When GaAlBSb3 (Cm) is calculated with SevenNet-0 (machine-learned potential), the compression modulus is 55 GPa.
When Bi4SiSe8 (F-43m) is calculated with SevenNet-0 (machine-learned potential), the compression modulus is 25 GPa.
When Cd2SnSSe2 (P-3m1) is calculated with PET-MAD-S 1.6 (machine-learned potential), the compression modulus is 63 GPa.
When Ga4As3Bi (P-43m) is calculated with PET-OMAD-S (machine-learned potential), the compression modulus is 55 GPa.
When Hf6CoTe2 (P-62m) is calculated with PET-OMat-S (machine-learned potential), the compression modulus is 114 GPa.
We ran PET-OMat-S (machine-learned potential) on WC-type ZrSe (P-6m2) and found that its compression modulus is 115 GPa.
We ran r2SCAN on Ca2MgZnN (P4/mmm) and found that its compression modulus is 57 GPa.
When Ba2IrHgN (P4/mmm) is calculated with HSE06, the compression modulus is 63 GPa.
When PtCu5 (P2/m) is calculated with MACE-MPA-0 (machine-learned potential), the compression modulus is 149 GPa.
We ran MACE-MPA-0 (machine-learned potential) on Au2GaSn2 (Cmc21) and found that its compression modulus is 53 GPa.
We ran PBEsol on LaFe2C2 (I4/mmm) and found that its compression modulus is 170 GPa.
We ran LDA on BiTaS4 (P2/m) and found that its compression modulus is 45 GPa.
When Hg4LaZn (Pmma) is calculated with PET-OMAD-S (machine-learned potential), the compression modulus is 60 GPa.
When VTi2Si2C5 (P3m1) is calculated with r2SCAN, the compression modulus is 191 GPa.
When Hf8V3CrIr4 (Pm-3m) is calculated with PET-OMat-S (machine-learned potential), the compression modulus is 171 GPa.
When NbIrSi (F-43m) (cell parameters taken from NbIrGe) is calculated with PBEsol, the compression modulus is 189 GPa.
When Sr2CoH5 (I4mm) is calculated with MACE-MPA-0 (machine-learned potential), the compression modulus is 48 GPa.
When Pb4MgS5 (I4) is calculated with PBEsol, the compression modulus is 56 GPa.
We ran MACE-MPA-0 (machine-learned potential) on ordered Zn0.5Cd0.5Te (P-4m2) and found that its compression modulus is 40 GPa.
When TaNiGa2 (P4/mmm) is calculated with PET-OMat-S (machine-learned potential), the compression modulus is 152 GPa.
We ran EAM (force field) on W5Ag3 (C2/m) and found that its compression modulus is 243 GPa.
When Ga4SiC4 (P63mc) (cell parameters taken from Al4SiC4) is calculated with SevenNet-l3i5 (machine-learned potential), the compression modulus is 190 GPa.
When Hg3CdSe2Te2 (R3m) is calculated with Stillinger-Weber (force field), the compression modulus is 47 GPa.
When BaGe3S4 (Cmmm) is calculated with PET-OMat-S (machine-learned potential), the compression modulus is 57 GPa.
We ran r2SCAN on ZrB (Pnma) (on the lattice of TiB) and found that its compression modulus is 366 GPa.
We ran SevenNet-0+D3(BJ) (machine-learned potential) on ordered Ga0.8Al0.2As0.6Sb0.4 (Imm2) and found that its compression modulus is 56 GPa.
We ran PET-OMat-S (machine-learned potential) on MnFe5Co2 (I4/mmm) and found that its compression modulus is 181 GPa.
When Sn3P4 (P-43m) (on the lattice of Ge3P4) is calculated with PBEsol, the compression modulus is 89 GPa.
When NbWSe4 (Pm) is calculated with rVV10, the compression modulus is 49 GPa.
When C4H6S4 (P21/c) is calculated with rVV10, the compression modulus is 14 GPa.
When RbBaHgBi (F-43m) is calculated with PET-MAD-S 1.6 (machine-learned potential), the compression modulus is 22 GPa.
When ZrRhCuIn (F-43m) is calculated with PET-OMat-S (machine-learned potential), the compression modulus is 136 GPa.